Calculated properties

KNa3WO5 (C2/m)
functional: r2SCAN meta-GGA
rms displacement at 298 K (W, a): 0.074 Å
rms displacement at 298 K (W, b): 0.083 Å
rms displacement at 298 K (W, c): 0.079 Å
rms displacement at 298 K (O, a): 0.093 Å
rms displacement at 298 K (O, b): 0.112 Å
rms displacement at 298 K (O, c): 0.109 Å

MgGaF5 (C2221)
functional: r2SCAN meta-GGA
rms displacement at 298 K (F, a): 0.096 Å
rms displacement at 298 K (F, b): 0.092 Å
rms displacement at 298 K (F, c): 0.096 Å

BaAg2O4 (I4_1/a, No. 88)
functional: r2SCAN meta-GGA
rms displacement at 298 K (Ag, c): 0.065 Å
rms displacement at 298 K (Ag, perpendicular to c): 0.082 Å
rms displacement at 298 K (Ba, c): 0.085 Å
rms displacement at 298 K (Ba, perpendicular to c): 0.093 Å
rms displacement at 298 K (O, c): 0.082 Å
rms displacement at 298 K (O, perpendicular to c): 0.104 Å

SrIrTeO6 (P-31c, No. 163)
functional: r2SCAN meta-GGA
rms displacement at 298 K (O, c): 0.097 Å
rms displacement at 298 K (O, perpendicular to c): 0.088 Å

K8Bi2Se (Immm, No. 71)
functional: r2SCAN+rVV10
rms displacement at 298 K (K, a): 0.202 Å
rms displacement at 298 K (K, b): 0.213 Å
rms displacement at 298 K (K, c): 0.212 Å
rms displacement at 298 K (Bi, a): 0.130 Å
rms displacement at 298 K (Bi, b): 0.154 Å
rms displacement at 298 K (Bi, c): 0.151 Å

SmBi2O4Br (P4/mmm)
functional: r2SCAN meta-GGA
rms displacement at 298 K (Sm, c): 0.090 Å
rms displacement at 298 K (Sm, perpendicular to c): 0.069 Å
rms displacement at 298 K (Bi, c): 0.079 Å
rms displacement at 298 K (Bi, perpendicular to c): 0.076 Å
rms displacement at 298 K (O, c): 0.096 Å
rms displacement at 298 K (O, perpendicular to c): 0.080 Å

Y2O2(SO4) (C2/c)
functional: r2SCAN meta-GGA
rms displacement at 298 K (Y, a): 0.077 Å
rms displacement at 298 K (Y, b): 0.068 Å
rms displacement at 298 K (Y, c): 0.069 Å
rms displacement at 298 K (S, a): 0.074 Å
rms displacement at 298 K (S, b): 0.066 Å
rms displacement at 298 K (S, c): 0.070 Å

hexagonal NdPO4
functional: r2SCAN meta-GGA
rms displacement at 298 K (Nd, c): 0.066 Å
rms displacement at 298 K (Nd, perpendicular to c): 0.078 Å
rms displacement at 298 K (P, c): 0.061 Å
rms displacement at 298 K (P, perpendicular to c): 0.084 Å
rms displacement at 298 K (O, c): 0.084 Å
rms displacement at 298 K (O, perpendicular to c): 0.107 Å

CrZrO4 (P2/c, No. 13)
functional: r2SCAN+U
rms displacement at 298 K (O, a): 0.069 Å
rms displacement at 298 K (O, b): 0.068 Å
rms displacement at 298 K (O, c): 0.069 Å

Ba3GaS4Br (Pnma, No. 62)
functional: r2SCAN+rVV10
rms displacement at 298 K (S, a): 0.122 Å
rms displacement at 298 K (S, b): 0.116 Å
rms displacement at 298 K (S, c): 0.122 Å
rms displacement at 298 K (Br, a): 0.110 Å
rms displacement at 298 K (Br, b): 0.127 Å
rms displacement at 298 K (Br, c): 0.123 Å

Ru
functional: r2SCAN meta-GGA
rms displacement at 298 K (Ru, c): 0.050 Å
rms displacement at 298 K (Ru, perpendicular to c): 0.048 Å

Pb2Ge(SeO3)4 (P21/c)
functional: r2SCAN meta-GGA
rms displacement at 298 K (Pb, a): 0.113 Å
rms displacement at 298 K (Pb, b): 0.101 Å
rms displacement at 298 K (Pb, c): 0.109 Å
rms displacement at 298 K (Ge, a): 0.079 Å
rms displacement at 298 K (Ge, b): 0.088 Å
rms displacement at 298 K (Ge, c): 0.073 Å

MgFeSiO4 olivine
functional: r2SCAN+U
rms displacement at 298 K (Si, a): 0.065 Å
rms displacement at 298 K (Si, b): 0.066 Å
rms displacement at 298 K (Si, c): 0.055 Å
rms displacement at 298 K (O, a): 0.079 Å
rms displacement at 298 K (O, b): 0.080 Å
rms displacement at 298 K (O, c): 0.070 Å

AgRhSnS4 (Imma, No. 74)
functional: r2SCAN meta-GGA
rms displacement at 298 K (Sn, a): 0.093 Å
rms displacement at 298 K (Sn, b): 0.083 Å
rms displacement at 298 K (Sn, c): 0.081 Å
rms displacement at 298 K (S, a): 0.082 Å
rms displacement at 298 K (S, b): 0.086 Å
rms displacement at 298 K (S, c): 0.082 Å

Y3MgAlS7 (P6_3, No. 173)
functional: r2SCAN meta-GGA
rms displacement at 298 K (S, c): 0.086 Å
rms displacement at 298 K (S, perpendicular to c): 0.088 Å

Ba2P2S6 (P2_1/c, No. 14)
functional: r2SCAN+rVV10
rms displacement at 298 K (S, a): 0.119 Å
rms displacement at 298 K (S, b): 0.135 Å
rms displacement at 298 K (S, c): 0.113 Å

MgMn2F6 (P4_2/mnm, No. 136)
functional: r2SCAN+U
rms displacement at 298 K (Mg, c): 0.078 Å
rms displacement at 298 K (Mg, perpendicular to c): 0.088 Å
rms displacement at 298 K (Mn, c): 0.079 Å
rms displacement at 298 K (Mn, perpendicular to c): 0.094 Å
rms displacement at 298 K (F, c): 0.097 Å
rms displacement at 298 K (F, perpendicular to c): 0.118 Å

Ca4Sn3GeN8 (R-3m)
functional: r2SCAN meta-GGA
rms displacement at 298 K (Ca, c): 0.073 Å
rms displacement at 298 K (Ca, perpendicular to c): 0.068 Å
rms displacement at 298 K (Sn, c): 0.058 Å
rms displacement at 298 K (Sn, perpendicular to c): 0.056 Å
rms displacement at 298 K (Ge, c): 0.079 Å
rms displacement at 298 K (Ge, perpendicular to c): 0.079 Å

BaSiS3 (C2/c, No. 15)
functional: r2SCAN+rVV10
rms displacement at 298 K (S, a): 0.132 Å
rms displacement at 298 K (S, b): 0.131 Å
rms displacement at 298 K (S, c): 0.123 Å

Li4SrN2 (I4_1/amd, No. 141)
functional: r2SCAN meta-GGA
rms displacement at 298 K (Li, c): 0.118 Å
rms displacement at 298 K (Li, perpendicular to c): 0.117 Å
rms displacement at 298 K (Sr, c): 0.082 Å
rms displacement at 298 K (Sr, perpendicular to c): 0.098 Å
rms displacement at 298 K (N, c): 0.094 Å
rms displacement at 298 K (N, perpendicular to c): 0.095 Å

Ba3Ge6O12N2 (P-3, No. 147)
functional: r2SCAN meta-GGA
rms displacement at 298 K (N, c): 0.121 Å
rms displacement at 298 K (N, perpendicular to c): 0.078 Å

CaFeF4 (C2/c)
functional: r2SCAN+U
rms displacement at 298 K (F, a): 0.105 Å
rms displacement at 298 K (F, b): 0.109 Å
rms displacement at 298 K (F, c): 0.111 Å

La4VOSe6 (P6_3mc, No. 186)
functional: r2SCAN meta-GGA
rms displacement at 298 K (Se, c): 0.099 Å
rms displacement at 298 K (Se, perpendicular to c): 0.105 Å

Pt2In3 (P-3m1, No. 164)
functional: r2SCAN meta-GGA
rms displacement at 298 K (Pt, c): 0.081 Å
rms displacement at 298 K (Pt, perpendicular to c): 0.094 Å
rms displacement at 298 K (In, c): 0.086 Å
rms displacement at 298 K (In, perpendicular to c): 0.091 Å

BaB4O7 (Pnma, No. 62)
functional: r2SCAN meta-GGA
rms displacement at 298 K (O, a): 0.065 Å
rms displacement at 298 K (O, b): 0.063 Å
rms displacement at 298 K (O, c): 0.064 Å

Cu2InAlS4 (I-42m, No. 121)
functional: r2SCAN meta-GGA
rms displacement at 298 K (S, c): 0.091 Å
rms displacement at 298 K (S, perpendicular to c): 0.095 Å

orthorhombic RuB2
functional: r2SCAN meta-GGA
rms displacement at 298 K (Ru, a): 0.051 Å
rms displacement at 298 K (Ru, b): 0.049 Å
rms displacement at 298 K (Ru, c): 0.042 Å
rms displacement at 298 K (B, a): 0.064 Å
rms displacement at 298 K (B, b): 0.060 Å
rms displacement at 298 K (B, c): 0.060 Å

Na2PtTeO6 (P-31c)
functional: r2SCAN meta-GGA
rms displacement at 298 K (O, c): 0.093 Å
rms displacement at 298 K (O, perpendicular to c): 0.082 Å

LaYIn2Se4 (P2/m, No. 10)
functional: r2SCAN+rVV10
rms displacement at 298 K (La, a): 0.093 Å
rms displacement at 298 K (La, b): 0.084 Å
rms displacement at 298 K (La, c): 0.127 Å
rms displacement at 298 K (Y, a): 0.091 Å
rms displacement at 298 K (Y, b): 0.090 Å
rms displacement at 298 K (Y, c): 0.110 Å

CsClO3 (R3m)
functional: r2SCAN meta-GGA
rms displacement at 298 K (Cs, c): 0.170 Å
rms displacement at 298 K (Cs, perpendicular to c): 0.150 Å
rms displacement at 298 K (Cl, c): 0.142 Å
rms displacement at 298 K (Cl, perpendicular to c): 0.145 Å
rms displacement at 298 K (O, c): 0.200 Å
rms displacement at 298 K (O, perpendicular to c): 0.167 Å

Zr2Pd2InBi (I-42d, No. 122)
functional: r2SCAN meta-GGA
rms displacement at 298 K (Bi, c): 0.075 Å
rms displacement at 298 K (Bi, perpendicular to c): 0.073 Å

Ba(OCN)I (Pnma, No. 62)
functional: r2SCAN meta-GGA
rms displacement at 298 K (O, a): 0.140 Å
rms displacement at 298 K (O, b): 0.173 Å
rms displacement at 298 K (O, c): 0.123 Å
rms displacement at 298 K (N, a): 0.159 Å
rms displacement at 298 K (N, b): 0.137 Å
rms displacement at 298 K (N, c): 0.121 Å